DFT results

| Compound | System | Theory | Remark | Result |
|---|---|---|---|---|
| Mo solute at the Σ3 (112)[1-10] STGB in fcc Cu | one solute atom per 0.63 nm² | r²SCAN | only its sign was checked against measurements | Rice-Wang change in work of separation per solute atom, solute at its most stable site on either fracture surface (negative if embrittling) 0.14 eV; work of separation with solute minus that without, per area (solute at the most stable site of either fracture surface) 0.04 J/m2 |
| gas-phase ligand exchange between RuF5 and SiCl4 to form RuClF4 and SiCl3F | - | transition-state theory with Eckart tunneling on PW6B95-D3(BJ)//ωB97X-D3(BJ) | not checked against measurements; overstated, as the saddle lies below the reactants | base-10 logarithm of the limiting high-pressure rate constant k_∞ in cm³ molecule⁻¹ s⁻¹ at 100 °C -10.6; base-10 logarithm of the limiting high-pressure rate constant k_∞ in cm³ molecule⁻¹ s⁻¹ at 200 °C -11.5; base-10 logarithm of the limiting high-pressure rate constant k_∞ in cm³ molecule⁻¹ s⁻¹ at 300 °C -12.1; base-10 logarithm of the limiting high-pressure rate constant k_∞ in cm³ molecule⁻¹ s⁻¹ at 400 °C -12.5 |
| H segregant at the O-terminated Rh(111)/SiO2(0001) coincidence interface (SiO2 as α-quartz) | one solute atom per 0.81 nm², matched at 13:4 surface cells, rotated by 13.9°, SiO2 strained by -1.5% and -1.5% | r²SCAN | not checked against measurements; an idealized interface, with no sites tried inside the SiO2 | solute trapping energy at the most stable trap site relative to an interstitial site in bulk Rh, negative if trapped -1.46 eV |
| pristine Al(111) surface | reaction CoCp(CO)2 → Co(C5H5)(CO)* + CO* (dissociative adsorption), 1.10 nm² cell | r2SCAN+rVV10 | not checked against measurements | adsorption energy of the reactant before it reacts (negative values mean binding) -1.32 eV; reaction energy ΔE, separated reactants → product -0.58 eV; best-site reaction energy, separated reactants to product (best of the sites found) -0.70 eV |
| adsorbate-free β-Ga2O3(010) | surface Ga atom (bonded to 3 O, and to O of the adsorbate; level with the adsorbate-free surface's top heavy atom) beside reacted AlMe2(OiPr) (split into C4H10AlO (on Ga and O) and CH3 (on Ga)), coverage 0.73 per nm² | r2SCAN ΔSCF on r2SCAN+rVV10 geometries | its lab check passed, but had no case like this; the surface is metastable, as it has a lower form; other products may be lower | Ga 2p3/2 CLS relative to the substrate component 0.39 eV; ΔBE_initial(Ga 2p3/2) vs. substrate peak 0.38 eV; final-state contribution to the Ga 2p3/2 core-level shift relative to the substrate peak 0.01 eV |
| interstitial Ge near the interface of HfO2/SiO2 on Si0.75Ge0.25(001) strained to Si | 2.3 Å into the amorphous SiO2 from interface 4, the lower (001) face of Si0.75Ge0.25 against SiO2, bonded to 3 O at charge +2, bonded to 1 H + 1 O + 1 Si at charge 0, Fermi level at the VBM of Si0.75Ge0.25, against Ge | HISS | one site in one model; not checked against measurements | defect formation energy E_f for q = +2 2.37 eV; defect formation energy E_f for q = +1 2.33 eV |
| alpha-alumina | point defect Ag_Al, charge 0, spin 1, about C3 symmetry, nucleus: Al with 6 O at 1.85 to 1.97 Å, 2.84 Å from the atom with the most spin, mean of 3 alike | PBEsol on HSE06 geometries | - | ²⁷Al quadrupolar coupling constant -1.83 MHz; spin density integrated over the atom's Voronoi cell -0.002 electrons |
| SiO2(101) (α-cristobalite) with 4.9 single silanols/nm², post-modified with 0.6 HCl/nm² | recoil ejection of SiCl from the surface, kick along the outward normal to the group SiCl as a whole, which has 3 Si-O bonds to the surface and whose Si lies 3.51 Å below the highest atom, 1.63 nm² cell at 0 K, one trajectory after a recoil of 41.5 eV | r2SCAN molecular dynamics | - | highest force resisting detachment of SiCl from the surface 11.57 eV/Å; outward normal displacement Δz of SiCl at the force maximum 0.960 Å; θ of ejected SiCl (from the normal, on clearing the surface) 8 °; E_∥ of SiCl as it clears the surface 0.30 eV; kinetic energy of the SiCl group about its centre of mass as it comes free 0.22 eV; substrate kinetic energy as SiCl escapes from the surface 0.97 eV |